crystal, space group, case, measured, functional, calculated band gap [eV]
ZnYAl4, Immm, -, -, HSE06 hybrid DFT, 0.0
SnPd2Ca, R-3m, "ε_[1-100] = +3%, uniaxial", -, r2SCAN meta-GGA, 0.0
AlInBAs3, P3m1, -, -, DFT-LDA, 0.0
Al2GaScN4, Pmm2, "+2% biaxial strain parallel to (001), zero out-of-plane strain", -, DFT-LDA, 2.6
ilmenite-type ZnSiO3, R-3, -, -, DFT-LDA, 4.4
SrClBr, R-3m, -, -, AM05, 4.7
MoTa4C4, I4/m, -, -, r²SCAN+rVV10, 0.0
Ge3Si5, R3m, "under uniaxial strain of +1.6% in the [0001] direction, other dimensions fixed", -, HSE06 hybrid DFT, 1.0
Ni2YP2, P-3m1, -, -, SCAN+rVV10, 0.0
HgSe, P4_2/mnm, -, HgSe (F-43m): band gap 0.0 eV (zero-gap material), HSEsol, 0.0
Sc2Cu2SeSTe2, C2, -, -, HSE06 hybrid DFT, 0.4
HgMg2O3, P-6m2, -, -, HSE06 hybrid DFT, 0.6